Computed values

## MoNi8 (I4/mmm), neutral Mo-on-Ni antisite (next to 2 Mo and 10 Ni), 27-atom cell, Mo-rich
r²SCAN+rVV10 results
remark: doubtful: it includes the strain energy of another functional's geometry
defect formation enthalpy ΔHf: 0.6 eV